Calculated properties

* Al solute at the Σ9(114)[1-10] STGB in fcc Cu, substituting on the most compressed Cu site, one solute atom per 1.08 nm²: DFT-r2SCAN (remark: this method missed its lab check) segregation energy from substitutional solution in bulk copper (negative when the solute is bound) 0.03 eV